1. BaAu12 (space group C2/m), Cd substituting for Au (site 2 of 3), 1 in 24: TM (remark: doubtful: it includes the strain energy of another functional's geometry) substitution energy -0.51 eV
2. Mg₂PtSn (space group P4/mmm): HSE06 (remark: doubtful) electronic density of states near the Fermi level (within about 0.2 eV) 0.283 states/eV per atom
3. Cs₂PdH₂ (space group Pnnm), (001) facet, 16.3 Å film: HISS+SOC ionization potential (IP) 3.34 eV
4. Cd5ZnSe6 (space group P1), neutral Se vacancy (site 4 of 6), 24-atom cell, from the pure elements: LDA formation enthalpy 2.76 eV
5. AuCu6Ga (space group P-6m2), neutral Cu vacancy (site 1 of 2), 24-atom cell, from the pure elements: r2SCAN formation enthalpy 0.85 eV
6. Tl₂LiAgBr₂Cl₂ (space group Pmm2): BEEF-vdW V/N 31.0 Å³ per atom
7. TiMoC, (110) film, about 8 Å thick, with V for the outermost Ti: r2SCAN E_vac − EF 3.79 eV
8. Rb2Ag2ZrS2Se2 (space group C2), Ti substituting for Zr, 1 in 4: r2SCAN length of lattice vector a 6.156 Å, unit cell dimension b 13.74 Å, c-axis lattice parameter 6.135 Å, average bond length at the dopant site (4 nearest neighbors) 2.362 Å, lattice volume change on a per-atom basis -1.028 %
9. Sr₂CuSi (space group R3m), Ca substituting for Sr (site 2 of 2), 1 in 26: PET-OMAD-S (machine-learned potential) substitution energy -0.65 eV
10. Pd9NiIn2 (space group P4/mmm), Cu substituting for Pd (site 3 of 4), 1 in 18: r2SCAN (remark: doubtful: it includes the strain energy of another functional's geometry) substitution energy 0.23 eV
11. Rh₅Al, (101) film, about 11 Å thick ({331} on the underlying cubic axes), with Co for the outermost Rh: r2SCAN net spin moment 0.48 Bohr magnetons per atom
12. Pb₃Sn₂SeTe₄ (space group I4/mmm): PET-OMAD-S (machine-learned potential) heat of formation -0.36 eV per atom